Calculated properties

Hf2TiSe4Te2 [C2/m], sheet, 1 layer; HISS; ionization potential: 5.27 eV
Sc₃Co₇Ga₂ [#12], iron substituting for cobalt (Fe_Co) (6-fold site), 1 in 21; DFT (PBEsol); density of states within about 0.4 eV of the Fermi level: 1.121 states/eV per atom; spin polarisation near the Fermi level: -31.31 %; net spin moment of the cell: 13.91 μB; largest spin moment on one atom: 1.808 μB
AuCu5Sn6 [R-3], In substituting for Sn, 1 in 12; r2SCAN+SOC (remark: doubtful: it includes the strain energy of another functional's geometry); substitution energy: -0.19 eV
Y₂NiZnO₆ [#148]; r2SCAN+rVV10 (remark: doubtful); hole mass (harmonic mean over directions): 1.805 m_e
NbW₃Mo₂ [#74]; MS0 (remark: doubtful: it includes the strain energy of another functional's geometry); formation energy: -0.07 eV/atom
ScHfIr₂ [#139], (100) surface, 8.8 Å film; r2SCAN meta-GGA (remark: doubtful); density of states within about 0.2 eV of the Fermi level: 0.583 states/eV per atom
TiTaPtAl₃ [#38], iridium substituting for platinum (Ir_Pt), 1 in 6; DFT (PBEsol); density of states within about 0.4 eV of the Fermi level: 0.513 states/eV per atom
Fe₃Pt₂Pd [#123]; r2SCAN meta-GGA; calculated band gap: 0.00 eV
Mg2Rh2Si [P4/mbm], (100) surface, 12.1 Å film; PET-OMat-S (machine-learned potential); surface energy: 1.74 J/m2
orthorhombic CaZrO₃ [#62], strontium substituting for zirconium (Sr_Zr), 1 in 8; r2SCAN+D3(BJ) (remark: doubtful: it includes the strain energy of another functional's geometry); substitution energy: 8.61 eV
Sc3As2Te [P63/mmc], neutral Te-on-Sc antisite (next to 3 As and 3 Te), 48-atom cell; r2SCAN+D3(BJ)+SOC; density of states within about 0.4 eV of the Fermi level: 0.332 states/eV per atom
HfZr₉Ga₆O₂ [#1], far pair; r2SCAN+SOC (remark: doubtful: it includes the strain energy of another functional's geometry); interaction energy of the pair (negative for attraction): -0.195 eV